First-principles data

r2SCAN+rVV10 gives WO7N2 [P-1, triclinic] a mean atomic volume of 13.1 Å^3/atom.
r2SCAN gives Zn3Tb2Ge5 [Pm, monoclinic] (remark: 4f moments left out) a net magnetization of 0.00 μB per atom.
r2SCAN+rVV10 predicts that the (100) surface of MgTe [I-43m] has a surface energy of 0.26 J/m2.
r2SCAN+rVV10 gives NiSi2S5 [P2_1, monoclinic] a calculated Eg^dir of 0.87 eV.
r2SCAN gives Be2La2GeSi [P-6m2, hexagonal] a shear modulus of 69.8 GPa and a tensile modulus of 163 GPa.
r2SCAN gives La2Fe3Sn5 [C2/m] a ΔHf of -0.26 eV/atom.
HSE06 fit to orders, Monte Carlo predicts that Zn4Mn4Ba3As4Te5 [P-4m2, tetragonal] (transition: Curie) has a Curie temperature from HSE06 energy mapping of 552 K.
r2SCAN+rVV10 gives Mg5Se3S2 [C2] a calculated density of 2.86 g/cm³, an energy relative to the most stable decomposition products of 41 meV atom⁻¹ and an atomisation energy per atom of 3.86 eV/atom.
In the lab, B2S3 (monoclinic, P21/c) shows a density of 1.95 g/cm³ (directly measured density). In the lab, B2S3 (phase not stated) shows a cohesive energy of 4.4 eV per atom (heats of formation). r2SCAN predicts that B2S3 [Cc, monoclinic] has a calculated density of 1.00 g/cm³, an energy relative to the most stable decomposition products of 39 meV atom⁻¹ and an atomisation energy per atom of 4.71 eV/atom.
r2SCAN+rVV10 predicts that BiAlV3 [R3m, rhombohedral] has a calculated E_gap of 0.00 eV.
r2SCAN gives SnBiBa3O4 [P-1, triclinic] a mean atomic volume of 23.1 Å^3/atom.
HSE06 predicts that dolomite-type BaTiB2O6 [R-3, rhombohedral] has a calculated Eg^dir of 4.24 eV.